Q: What does ωB97X-D3(BJ) give for gaseous TiFCl2⁻ (triplet, anion of: dichlorofluorotitanium)?
A: The E_ZPE is 0.096 eV.

Q: What does HSE06 at r²SCAN's lattice give for S on O's site next to interstitial H in monoclinic HfO2 in P21/c (charge -1, at a 3-fold site of O, C1 symmetry, local vibrational mode: the 2nd highest of 3)?
A: The wave number within the harmonic approximation is 1203 1/cm.

Q: What does optB88-vdW//rev-vdW-DF2 give for the reaction Mo((CH3)3CN)2(N(CH3)2)2(NH2)* → Mo((CH3)3CN)2(N(CH3)2)2(NH)* + H* on Mo/N-terminated β-Mo2N(001) (remark: this method puts whole depositions too far uphill)?
A: The energy of reaction with all species adsorbed separately is -0.05 eV.

Q: What does a collision-limit estimate on CCSD(T)//PBE0-D3(BJ) give for the gas-phase reaction Zr(NMe2)3(NEtMe) → Zr(NMe2)2(NEtMe) + NMe2 (remark: not checked against measurements)?
A: The upper bound on log10(k∞/s⁻¹) at 200 °C is -21.1, the upper bound on log10(k∞/s⁻¹) at 300 °C is -13.9 and the upper bound on log10(k∞/s⁻¹) at 400 °C is -8.9.